Calculated properties

[rev-vdW-DF2//r2SCAN+rVV10] clean GaN(10-10) under −3.0% biaxial strain, reaction NH3(g) → NH2* + H* (dissociative adsorption; NH2 goes to the Ga atom and H to the N atom) at two bonded surface atoms (bare Ga and bare N), 1.24 nm² cell (remark: not checked against measurements): reactant adsorption energy (negative if bound) = -1.60 eV, reaction energy with the separated reactants as the zero of energy, to the product = -2.33 eV
[r²SCAN] N on O's site in amorphous In-Ga-Zn oxide (In:Ga:Zn = 1:1:4), charge 0, with N bonded to Zn at 1.91 Å, Zn at 1.95 Å, Zn at 1.96 Å, In at 2.19 Å (remark: a learned potential made the glass): Bader charge on that N atom = -1.23 e